Computed values

1. one cobalt adatom on a 1×1 commensurate rhodium overlayer two atomic layers thick on Ir(111): DFT (PBEsol) (remark: the added element's arrangement is assumed) adatom–Rh bond length (shortest) at the lowest-barrier diffusion transition state 2.26 angstrom, height h at the TS of the most favorable hop, above the top atom of the clean surface 1.71 angstrom, net Bader charge at the saddle point of the lowest-energy hopping path 0.31 e, magnitude of the Hirshfeld atomic spin population N↑ − N↓ of the adatom at the easiest hop's saddle point 2.21 μB
2. Co monomer on a monolayer of Rh strained pseudomorphically to Cu(111): DFT (PBEsol) (remark: the added element's arrangement is assumed) shortest adatom–Rh bond length at the global-minimum site 2.32 angstrom, height h at the preferred adsorption site, above the top atom of the clean surface 1.88 angstrom, Bader charge in the ground-state adsorption site 0.37 e, magnitude of the adatom's Hirshfeld magnetic moment (spin only) at the lowest-energy site 2.07 μB, energy in the hcp hollow less that in the fcc hollow -0.076 eV